DFT results

[HSE06] TlSeS2 in #1: computed minimum vertical gap between the valence and conduction bands = 1.82 eV, computed Eg^SOC = 1.26 eV
[r²SCAN] ZrMoMn in Cmcm: density = 7.89 g/cm^3, formation energy ΔEcp relative to the most competing phases = 52 meV per atom, E_coh = 4.95 eV per atom, electronic density of states at the Fermi level N(EF) = 0.75 per eV per atom
[r²SCAN+rVV10] Ca2BiCrO6 in Cmc21: ΔHf = -2.48 eV per atom
[r²SCAN] ThRh3As2 in C2/m: K0 = 179 GPa
[r²SCAN] WRu2 in I41/amd: density = 14.91 g/cm^3, formation energy ΔEcp relative to the most competing phases = 56 meV per atom, E_coh = 6.84 eV per atom, electronic density of states at the Fermi level N(EF) = 0.72 per eV per atom
[r²SCAN, for its lowest face] Y2AuGe in Amm2: γs = 0.94 J m⁻², work function Φ = 2.80 eV
[HSE06] LiCa2CuN2 in #136: computed Eg = 2.12 eV
[r²SCAN] La8Ag7AuO16 in P-1, (11-3) surface: ionization potential = 4.74 eV